Calculated properties

3C-SiC (F-43m) with Ga on 6.25% of the C sites (3.0×10²¹ cm⁻³), periodic array of neutral dopants, at the undoped r2SCAN lattice, no spin-orbit coupling by HSE06 on r2SCAN geometries (remark: not checked against measurements; its carriers are neither clearly free nor bound; the valence band edge is ill-defined) → calculated mean energy of the Ga p level in the gap (above the valence band edge) 1.01 eV, calculated bottom of the Ga p level in the gap (above the valence band edge) 0.97 eV, calculated top of the Ga p level in the gap (above the valence band edge) 1.07 eV, fractional occupation of the Ga p impurity level within the gap 100 %, share on Ga of the Ga p level in the gap 31 %